DFT results

| Crystal | Symmetry | Method | a [Å] | c [Å] | Crystal density [g/cm3] | Mean NN distance [Å] |
|---|---|---|---|---|---|---|
| trigonal Ba3ZrTi2O9 | P-3m1, No. 164 | HSE | 5.719 | 7.015 | 6.208 | 2.157 |